Simulation summary

crystal; space group; case; theory; remark; anisotropic hyperfine constant b of ⁹³Nb (A∥ = a + 2b) [MHz]
monoclinic ZrO2; P21/c; Nb on Zr's site next to a vacancy of O, charge 0, spin 1/2, on the O site with 4 Zr at a mean 2.21 Å, about C1 symmetry, nucleus: Nb with 6 O at 2.04 to 2.26 Å, part of the defect and with the most spin; r2SCAN on HSE06 geometries; "transition-metal guests' couplings missed their lab check; the orbital term is left out, and may be large; in a test radical the isotropic part was over 25% off the all-electron value"; -74.9